According to hybrid DFT (HSE06), Te on As's site next to a vacancy of Ga in zinc-blende GaAs (F-43m) (charge -1, spin 1/2, about Cs symmetry, nucleus: As with 3 Ga at 2.42 to 2.45 Å, 3.68 Å from the atom with the most spin, mean of 2 alike) (remark: sensitive to the k-mesh) has an eQV_zz/h at the ⁷⁵As nucleus of -56.0 MHz, a η_EFG of 0.20, a net spin within the atom's Voronoi cell of 0.047 electrons, a net s-electron spin within the atom's projector augmented-wave sphere of 0.004 electrons, an integrated p spin density inside the atomic PAW sphere of 0.024 electrons and an integrated d spin density inside the atomic PAW sphere of 0.001 electrons.